{"formula": "HfZrCoAs", "sg": "#11", "case": "(100) surface plane, film 9.9 angstroms in thickness", "xc": "mBEEF", "remark": "doubtful: it includes the strain energy of another functional's geometry", "surface energy σ [J/m2]": 1.5}
{"formula": "VRhAs", "sg": "#62", "case": "(100) surface plane, film 6.0 angstroms in thickness", "xc": "PBEsol", "surface energy σ [J/m2]": 1.7}